At the SG4 level, Sc2Ge2O5 (space group P-3m1) shows a CBM effective mass of 0.56 m_0.

At the rVV10 level, C4H6Cl10Si4 (space group P-1) (at 8 GPa) shows a CBM effective mass of 1.01 m_0.

According to GGA-PBEsol, rock-salt cesium fluoride (space group #225) has a CBM effective mass of 0.40 m_0.

At the LDA level, Cs₂LaYO₄ (cesium lanthanum yttrium oxide) (space group #10) shows a CBM effective mass of 0.51 m_0.

According to vdW-DF2, MnRh2S4 (space group Fd-3m) has a CBM effective mass of 0.42 m_0.

According to GGA-PBEsol, In₄GaAlP₆ (indium gallium aluminum phosphide) (space group #8) has a CBM effective mass of 0.09 m_0.

At the rev-vdW-DF2 level, Al5H9 (space group I4mm) shows a CBM effective mass of 0.76 m_0.

At the LDA level, C4OS5 (space group Pc) shows a CBM effective mass of 1.39 m_0.

According to r²SCAN, Sn₄PdNiRu₂Ta₄ (space group #82) has a CBM effective mass of 0.65 m_0.

According to GFN1-xTB (tight binding), SiN₂ (space group #205) (+2.4% biaxial strain in the (001) plane, other dimensions held) (remark: doubtful) has a CBM effective mass of 1.98 m_0.

At the SCAN level, RbZn2I5 (space group C2) shows a CBM effective mass of 0.39 m_0.

According to rMS-RPBEl, Al₅GaSbAs₅ (space group #25) (+1.5% shear strain between [100] and [010]) has a CBM effective mass of 0.19 m_0.

At the TASK level, ZrAl₄GeS₁₀ (space group #38) (+1% biaxial strain in the (100) plane) (remark: doubtful) shows a CBM effective mass of 1.22 m_0.

At the r²SCAN level, Ba₃HfTi₂O₉ (barium hafnium titanium oxide) (space group #38) (-2.25% biaxial strain in the (010) plane) shows a CBM effective mass of 1.73 m_0.

According to HSE06+D3(BJ), AuC₂N₃ (space group #63) has a CBM effective mass of 0.27 m_0.

According to rVV10, C₅H₉NSe₃S (space group #1) has a CBM effective mass of 1.57 m_0.

According to SG4, Ba2TeSe2 (space group I4/mmm) has a CBM effective mass of 0.40 m_0.

According to HSE06, ZnMg₅Se₃Te₃ (space group #156) has a CBM effective mass of 0.20 m_0.

At the r²SCAN level, HgMg₃S₃Se (space group #38) shows a CBM effective mass of 0.21 m_0.

At the mBJ level, CaB₄O₇ (calcium tetraborate) (space group #63) shows a CBM effective mass of 1.72 m_0.

According to HLE17, CsAlS₂ (cesium aluminum sulfide) (space group #15) has a CBM effective mass of 0.40 m_0.

At the r²SCAN+D3(BJ) level, cinnabar (mercury sulfide) (space group #154) (+1.5% shear strain between [1-100] and [11-20]) shows a CBM effective mass of 0.59 m_0. As measured, unstrained HgS (sphalerite, F-43m) has an electron mass of 0.045 m_e.

At the optPBE-vdW level, KBe₄As₃ (potassium beryllium arsenide) (space group #123) shows a CBM effective mass of 0.41 m_0.

According to GGA-PBEsol, Si2CN4 (space group Aea2) (+0.5% uniaxial strain along [010]) has a CBM effective mass of 1.00 m_0.